First-principles data

[transition-state theory on HSE06-D3(BJ)//r2SCAN+rVV10 with a CCSD(T) cluster correction] Si(100)-(2×1), with one H on each dimer atom, etch step H2O2(g) → H2O (near the surface, with no covalent bond to it) + O (on its neighbour Si and the site's own Si), with the surface's Si-Si (the named bond) parted (the first reaction of H2O2 near the Si-Si back bond of (*Si)2Si(OH)2; once the site has reacted with 1 H2O), 1.18 nm² cell (remark: r2SCAN+rVV10 missed its lab check on barriers; another bond may react more easily): log10 r (r in s⁻¹ per free site) from the gas phase at 1 Torr, 25 °C = -8.0, log10 r (r in s⁻¹ per free site) from the gas phase at 1 Torr, 250 °C = -4.1, log10 r (r in s⁻¹ per free site) from the gas phase at 1 Torr, 600 °C = -1.8, log10 k_ads→TS (s⁻¹) at 25 °C, adsorbed state as reactant = -4.8, log10 k_ads→TS (s⁻¹) at 250 °C, adsorbed state as reactant = 2.5, log10 k_ads→TS (s⁻¹) at 600 °C, adsorbed state as reactant = 6.5
[transition-state theory on r2SCAN+rVV10] α-quartz SiO2(0001) with 9.7 geminal silanols per nm², etch step (*O)2SiF2 + SF4(g) → (*O)SiF3 + *OSF3 (SF4 breaking the Si-O back bond), 1.44 nm² cell (remark: this method missed its lab check on barriers): log₁₀ of the barrier-crossing rate (s⁻¹ per free site) from the gas phase at 25 °C and 1 Torr = -29.0, log₁₀ of the barrier-crossing rate (s⁻¹ per free site) from the gas phase at 250 °C and 1 Torr = -16.7, log₁₀ of the barrier-crossing rate (s⁻¹ per free site) from the gas phase at 600 °C and 1 Torr = -9.9, log10 of the elementary-step rate constant in s⁻¹ from the adsorbed state at T = 25 °C = -26.5, log10 of the elementary-step rate constant in s⁻¹ from the adsorbed state at T = 250 °C = -10.5, log10 of the elementary-step rate constant in s⁻¹ from the adsorbed state at T = 600 °C = -1.9